When a neutral Ag vacancy (8-fold site) in SrAg4 (space group I4/mmm) (25-atom cell) is calculated with r2SCAN+SOC, the N(E) within ~0.4 eV of E_F is 0.330 states/eV per atom.
We ran HSE06 on MgLa3AlS7 (space group P63, No. 173) (remark: doubtful: it includes the strain energy of another functional's geometry) and found that its E_form is -2.09 eV per atom.
We ran r2SCAN on the (001) facet of Cu2Al (space group I41/amd, No. 141) (slab thickness = 11.1 Å) (remark: doubtful) and found that its work function is 4.51 eV.
We ran r2SCAN+SOC on the (100) surface of ZrAg2 (space group I4/mmm) (8.8 Å film) and found that its N(E) within ~0.2 eV of E_F is 0.631 states/eV per atom.
We ran r2SCAN on the point defect Se(P) in Mo5B2P (space group Fmmm, No. 69) (site fraction 1/4) and found that its N(E) within ~0.4 eV of E_F is 0.624 states/eV per atom.
We ran r2SCAN on the point defect Re(Zr) in c-trizirconium tetranitride (space group I-43d, No. 220) (site fraction 1/12) and found that its M_tot per cell is 1 μB and its maximum spin magnetic moment on a single atom is 0.425 μB.
We ran vdW-DF-cx on Sc6Sb3AsSe2 (space group C2/m, No. 12) and found that its N(E) within ~0.4 eV of E_F is 0.414 states/eV per atom.
When the (100) facet of YAgSe2 (space group P-421m, No. 113) (slab thickness = 16.6 Å) is calculated with r2SCAN+rVV10, the conduction band minimum below the vacuum level is 4.50 eV.
We ran HSE06 on the point defect As(Si) in TiRuSi (space group Pnma, No. 62) (site fraction 1/8) and found that its N(E) within ~0.4 eV of E_F is 0.285 states/eV per atom.
When the (100) facet of Np2Pt2In (space group P4/mbm, No. 127) (slab thickness = 7.6 Å) is calculated with PBEsol, the surface formation energy is 1.67 J m⁻².
We ran optB88-vdW on the point defect Se(I) (next to 2 Ga, 3 K and 1 Na) in K2NaGaI4 (space group P2/m, No. 10) (doped with 12.5% selenium) and found that its M_tot per cell is 0.991 μB and its maximum spin magnetic moment on a single atom is 0.378 μB.
We ran HSE06 on YRh3P (space group I4mm) (remark: doubtful: it includes the strain energy of another functional's geometry) and found that its E_form is -1.12 eV per atom.
When Ba2AgHg3Ga6 (space group P-6m2) is calculated with PET-MAD-S 1.6 (machine-learned potential), the highest Γ-point phonon frequency of the simulation cell is 159.9 cm-1 and the mixing energy relative to BaAg2Ga3 and BaHg2Ga3 in the P6/mmm structure is 2.489 meV/atom.
When InCu7O4 (space group C2/m) is calculated with r2SCAN, the a-axis length is 6.384 Å, the unit-cell parameter c is 9.055 Å and the β (conventional cell) is 99.99 degrees.
When the point defect Ir(Hf) in tetragonal strontium hafnium oxide (space group I4/mcm, No. 140) (site fraction 1/8) is calculated with HISS (remark: doubtful), the theoretical widest band gap in the vicinity of the Fermi level is 2.640 eV. Experiment gives undoped SrHfO3 (cubic perovskite, Pm-3m) a band gap of 6.1 eV.
We ran r2SCAN on the neutral point defect C(i) in Ag5Pb2O6 (space group P-31m, No. 162) (26-site supercell, all Δμ = 0 relative to the elemental phases) (remark: doubtful) and found that its E_form is 0.94 eV.
We ran r2SCAN on the (10-11) facet of Ru2Co5 (space group R-3m, No. 166) (slab thickness = 11.0 Å) and found that its net spin moment is 1.38 μB per atom.
We ran r2SCAN on the (010) facet of SrMg5Pd2 (space group Immm, No. 71) (slab thickness = 8.2 Å) (remark: doubtful) and found that its N(E) within ~0.2 eV of E_F is 0.481 states/eV per atom.
We ran PBEsol on the point defect Mg(Ge) in GeS2 (germanium disulphide) (space group I-42d, No. 122) (site fraction 1/10) and found that its ΔE_sub is 0.93 eV.
When the (110) facet of BC8 elemental silicon (9.3 Å film with H-terminated surfaces) is calculated with HSE06, the ionisation energy is 4.84 eV.
We ran rVV10 on the neutral point defect V(Te) (site 1 of 4) in YSb4Te7 (space group P-3m1, No. 164) (36-site supercell, all Δμ = 0 relative to the elemental phases) and found that its E_form is 0.91 eV.
When the (110) facet of Zn2OS (space group I-42d, No. 122) (slab thickness = 5.2 Å) is calculated with HSE06, the theoretical band gap is 3.14 eV. In experiments on ZnO0.5S0.5 (alloy), the band gap is 2.6 eV (films by pulsed laser deposition and ALD).
When CsRbBi2S4 (space group C2, No. 5) is calculated with r2SCAN, the conduction-band effective mass is 0.59 m0.
When the (110) facet of TiTa2Ru4Al (space group P4/mmm, No. 123) (slab thickness = 6.6 Å) is calculated with HSE06, the N(E) within ~0.2 eV of E_F is 0.486 states/eV per atom.